| compound | system | method | remark | thermodynamic threshold (T = 0 K) [eV] |
|---|---|---|---|---|
| e + IrF5 → F + IrF4+ + 2e (dissociative ionization, gas phase) | - | r2SCAN-D4//ωB97X-D3(BJ) | not checked against measurements; a ground state's spin is unsure | 13.79 |
| gas-phase ion-pair formation e⁻ + ZnEt(OiPr) → Zn(OiPr)⁻ + C2H5⁺ + e⁻ | - | PBE0-D3(BJ)//ωB97X-D3(BJ) | not checked against measurements | 9.35 |
| gas-phase electron-impact dissociative ionization B(O)H + e⁻ → O⁺ + BH + 2e⁻ | - | r2SCAN-D4//ωB97X-D3(BJ) | not checked against measurements | 23.53 |
| the gas-phase dissociative ionization e⁻ + SnMe2 → SnMe + CH3⁺ + 2 e⁻ | - | r2SCAN-D4//ωB97X-D3(BJ) | not checked against measurements | 12.31 |
| gas-phase ion-pair formation e⁻ + InHMe → InH⁺ + CH3⁻ + e⁻ | - | CCSD(T)//ωB97X-D3(BJ) | not checked against measurements | 9.04 |
| dissociation of an isolated SiFBr2I molecule into SiFBr2 and I⁻ upon capture of a free electron | - | ωB97M-V//ωB97X-D3(BJ) | not checked against measurements | 0.16 |
| dissociation of an isolated RuS3 molecule into RuS2 and S⁻ upon capture of a free electron | - | PBE0-D3(BJ)//ωB97X-D3(BJ) | not checked against measurements; the double hybrid and the other functionals disagree; a ground state's spin is unsure | 1.76 |
| gas-phase dissociative electron attachment e⁻ + HfCl(NMe2)2 → Hf(NMe2)2⁻ + Cl | - | B2GP-PLYP-D3(BJ)//ωB97X-D3(BJ) | not checked against measurements | 5.27 |
| the gas-phase ion-pair formation e⁻ + ZrClBr2 → ZrClBr⁺ + Br⁻ + e⁻ | - | CCSD(T)//ωB97X-D3(BJ) | not checked against measurements | 8.54 |
| the gas-phase dissociative electron attachment e⁻ + PhOMe → C7H7O⁻ (SMILES [CH2]Oc1ccccc1) + H | parent molecule: anisole | PBE0-D3(BJ)//ωB97X-D3(BJ) | not checked against measurements | 3.57 |
| gas-phase electron-impact dissociative ionization CrOF2 + e⁻ → O⁺ + CrF2 + 2e⁻ | - | r2SCAN-D4//ωB97X-D3(BJ) | not checked against measurements | 19.09 |
| polar dissociation of an isolated HfI3 molecule to HfI2⁺ and I⁻ by electron impact | - | CCSD(T)//ωB97X-D3(BJ) | not checked against measurements | 7.96 |
| electron-induced dipolar dissociation of gaseous Ge(O)H2 into H⁻ and rearranged Ge(O)H⁺ | - | r2SCAN-D4//ωB97X-D3(BJ) | not checked against measurements | 8.00 |
| the gas-phase dissociative ionization e⁻ + LaI2(OH) → LaI(OH) + I⁺ + 2 e⁻ | - | PBE0-D3(BJ)//ωB97X-D3(BJ) | not checked against measurements; includes a large, rough spin-orbit shift | 14.26 |
| e + OsH4 → H + OsH3+ + 2e (dissociative ionization, gas phase) | - | CCSD(T)//ωB97X-D3(BJ) | not checked against measurements | 11.39 |
| gas-phase dissociative ionization e⁻ + AlMe2(OMe) → AlMe2⁺ + OCH3 + 2 e⁻ | - | B2GP-PLYP-D3(BJ)//ωB97X-D3(BJ) | not checked against measurements | 11.11 |